Co(0001)/rock salt-structured LiCl(110) interface
functional: r²SCAN+rVV10 with HSE06 band edges
E_c − E_F at the interface: 3.56 eV

CuPd(110)/rock salt-structured LiCl(110) interface
functional: r²SCAN+rVV10 with HSE06 band edges
E_c − E_F at the interface: 4.10 eV

monolayer PtS2 contacted by Pb(100)
functional: r²SCAN+rVV10 with HSE06 band edges
remark: this method failed a lab check: a barrier's change between two contacts, against spectra
E_c − E_F at the interface: 0.717 eV
E_F − E_v at the interface: 1.933 eV

Y3Si5 on AlAs(001)
functional: r²SCAN with HSE06 band edges
remark: this method failed a lab check: a barrier's change between two contacts on one III–V crystal; this method failed a lab check: a barrier's change between two nitrides or other such compounds on Si or Ge
E_c − E_F at the interface: 0.33 eV
E_F − E_v at the interface: 1.66 eV

Mo5Si3 contact to InGaP2(110)
functional: r²SCAN with HSE06 band edges
remark: this method failed its lab check
E_c − E_F at the interface: 0.57 eV
E_F − E_v at the interface: 1.17 eV

CoAl contact to GaAs(001)
functional: r²SCAN with HSE06 band edges
remark: this method failed a lab check: a barrier's change between two contacts on one III–V crystal; this method failed a lab check: a barrier's change between two nitrides or other such compounds on Si or Ge
E_c − E_F at the interface: 0.62 eV
E_F − E_v at the interface: 0.60 eV
measured: CoAl on GaAs: Schottky barrier for electrons 0.76 eV (n-type)

Nb3In contact to CdZnTe2(110)
functional: r²SCAN with HSE06 band edges
remark: this method failed its lab check
E_c − E_F at the interface: 0.58 eV
E_F − E_v at the interface: 0.90 eV

P-6m2 WC(10-10) on P-4m2 CdZnTe2(001) [zincblende (100)]
functional: r²SCAN+rVV10 with HSE06 band edges
remark: this method failed a lab check: a barrier's change between two metals on one substrate
E_c − E_F at the interface: 1.00 eV
E_F − E_v at the interface: 0.53 eV

YGa contact to H-terminated diamond(111)
functional: r²SCAN with HSE06 band edges
remark: this method failed its lab check
E_c − E_F at the interface: 3.45 eV
E_F − E_v at the interface: 1.85 eV

ScSe contact to 6H-SiC(000-1)
functional: r²SCAN with HSE06 band edges
remark: this method failed its lab check
E_c − E_F at the interface: 1.44 eV
E_F − E_v at the interface: 1.46 eV

Al3Sc(111)/BaO-ended cubic perovskite-structured BaZrO3(001) interface
functional: r²SCAN+rVV10 with HSE06 band edges
E_c − E_F at the interface: 0.80 eV

Cu as an interstitial at the interface of CoSi2(001) on Si(001), sevenfold, 1.69×10¹⁴ per cm²
functional: DFT (r2SCAN)
remark: another sort of site lies lower; a lone dopant may differ; an idealized interface; this method failed its lab check
Schottky barrier height for electrons: 0.49 eV
φ_B,p: 0.28 eV

Ti3Ga contact to 4H-SiC(0001)
functional: r²SCAN with HSE06 band edges
remark: this method failed its lab check
E_c − E_F at the interface: 1.06 eV
E_F − E_v at the interface: 2.08 eV

Pt(001) on TiO2(110) (brookite structure)
functional: r²SCAN+rVV10 with HSE06 band edges
E_c − E_F at the interface: 0.89 eV
measured: Pt on TiO2: Schottky barrier for electrons 1.5 eV (single crystal, (110) face, in UHV, ideality factor 1, I-V)

Pm-3m HoRh(110) on R-3m KErS2(10-14)
functional: r²SCAN+rVV10 with HSE06 band edges
remark: this method failed a lab check: a barrier's change between two metals on one substrate; 4f levels left out
E_c − E_F at the interface: 0.22 eV
E_F − E_v at the interface: 2.98 eV

NbIr3(110) [Pm-3m]/GaAs(110) [F-43m] contact
functional: r²SCAN+rVV10 with HSE06 band edges
remark: this method failed a lab check: a barrier's change between two metals on one substrate
E_c − E_F at the interface: 0.73 eV
E_F − E_v at the interface: 0.57 eV

a-Si0.9Ca0.1O1.9/Si stack
functional: r²SCAN with hybrid band edges
remark: a learned potential made the glass; this method failed its lab check
conduction-edge offset (Si0.9Ca0.1O1.9 relative to Si): 2.688 eV
valence-edge offset (barrier for holes): 4.856 eV

a-Ta0.8Zr0.2O2.4/InAs stack
functional: r²SCAN with hybrid band edges
remark: a learned potential made the glass; this method failed its lab check
conduction-edge offset (Ta0.8Zr0.2O2.4 relative to InAs): 2.699 eV
valence-edge offset (barrier for holes): 2.628 eV

Bi_Si substitutional impurity at the MoSi2(110)∥Si(001) interface, at a coverage of 1.12 × 10¹⁴ atoms cm⁻²
functional: hybrid DFT (HSE06)
remark: a nearly equal site gives another shift; an idealized interface; the same calculation in r2SCAN failed its lab check
Schottky barrier height for electrons: 0.75 eV
φ_B,p: 0.40 eV

Fe3Si contact to SiGe(001)
functional: r²SCAN with HSE06 band edges
E_c − E_F at the interface: 0.90 eV
E_F − E_v at the interface: 0.13 eV

Cr3C2(001) [Pnma]/BaWO4(001) [I41/a] contact
functional: r²SCAN+rVV10 with HSE06 band edges
remark: this method failed a lab check: a barrier's change between two metals on one substrate
E_c − E_F at the interface: 1.61 eV
E_F − E_v at the interface: 4.61 eV

ZrAl3(001) [I4/mmm]/KN3(112) [I4/mcm] contact
functional: r²SCAN+rVV10 with HSE06 band edges
remark: this method failed a lab check: a barrier's change between two metals on one substrate
E_c − E_F at the interface: 1.99 eV
E_F − E_v at the interface: 3.53 eV

CoPt on 4H-SiC(0001)
functional: r²SCAN with HSE06 band edges
remark: this method failed its lab check
E_c − E_F at the interface: 1.81 eV
E_F − E_v at the interface: 1.32 eV

NbN(10-11) [P-6m2]/BaMoO4(101) [I41/a] contact
functional: r²SCAN+rVV10 with HSE06 band edges
remark: this method failed a lab check: a barrier's change between two metals on one substrate
E_c − E_F at the interface: 0.28 eV
E_F − E_v at the interface: 5.25 eV